Simulation summary

Formula & Symmetry & Case & Theory & E$_{vac}$ − E$_{CBM}$ [eV] \\
\hline
HfMoO$_4$(110) & I4$_1$/amd, no. 141 & 3.5 Å thick film & HISS & 2.1 \\
ordered In$_{0.8}$Ga$_{0.2}$P$_{0.2}$Sb$_{0.8}$(010) & Cm, no. 8 & 6.7 Å thick film & r²SCAN & 4.4 \\
HfS$_3$SeSn(110) & Imm2, no. 44 & 15.6 Å thick film & HSE06 & 5.2 \\
BaFSbSe$_2$ & P2$_1$/c, no. 14 & nanosheet, 2 ML & HSE06+D3 & 4.0 \\